Simulation summary

CaCu2SiS2Se2 (Fmm2, No. 42) | GGA-PBEsol (remark: doubtful: it relaxed to a cell whose proportions differ from the given one's by over 8%) | compression modulus 65 GPa
MgLa2GaN (P4/mmm) | HSE | compression modulus 75 GPa
Mn2Au3Cu (P4/mmm, No. 123) | GGA-PBEsol | compression modulus 149 GPa
W5MoAl2 (P-4m2, No. 115) | EAM (force field) | compression modulus 285 GPa
Li4NI (R-3m, No. 166) | GGA-PBEsol | compression modulus 37 GPa
BaSr2O3 (Cmcm, No. 63) | MACE-MPA-0 (machine-learned potential) | compression modulus 70 GPa
RbMgAs (P4/nmm, No. 129) | GGA-PBEsol | compression modulus 26 GPa
KPN2 (Fd-3m, No. 227) | r²SCAN | compression modulus 187 GPa
YGaTe3 (Cmc21, No. 36) | rVV10 | compression modulus 27 GPa
GaAl3As3Sb (R3m, No. 160) | GFN1-xTB (tight binding) | compression modulus 55 GPa
LuCN2F (Cmcm, No. 63) | DFT-LDA | compression modulus 114 GPa
ScCo2ZnGe2 (P-3m1) | GGA-PBEsol | compression modulus 133 GPa